Calculated properties

Task: estimate the r2SCAN on HSE06 geometries result for O_P-O_P in zinc-blende InP (F-43m, no. 216) (charge +1, spin 1/2, about Cs symmetry, nucleus: P with 4 In at 2.55 to 2.62 Å, 2.62 Å from the atom with the most spin, mean of 2 alike) (remark: this charge is never the stable one; the isotropic part lacks core polarization).
Answer: isotropic ³¹P hyperfine coupling a 166 MHz and axial ³¹P hyperfine coupling b (A∥ = a + 2b) 36.2 MHz

Task: estimate the HSE result for Mg_Ga-Mg_Ga in zinc-blende GaP (charge -1, spin 1/2, about C2v symmetry, nucleus: P with 4 Ga at 2.35 to 2.37 Å, 3.76 Å from the atom with the most spin, mean of 4 alike) (remark: probably depends on the cell's size; the isotropic part lacks core polarization).
Answer: isotropic ³¹P hyperfine coupling a 6.13 MHz and axial ³¹P hyperfine coupling b (A∥ = a + 2b) 10.7 MHz